Computed values

* Ru at the Σ3 (112)[1-10] symmetric tilt grain boundary (coherent twin) in bcc W, 1.36 solute atoms per nm²: RPBE (remark: the same calculation in r2SCAN missed its lab check) segregation energy from its most stable site in bulk W (negative if bound) (most stable site) -0.58 eV